DFT results

crystal & symmetry & case & theory & remark & result \\
\hline
Ca$_{5}$VO$_{6}$ & C2/m & -1% uniaxial strain along [010] & HSE06 & not the ground state & lowest optical phonon at the zone centre (negative if imaginary) 184.8 cm⁻¹ \\
Cs$_{2}$CdS$_{2}$ & Ibam & - & HSE06 & - & volume 35 Å³/atom \\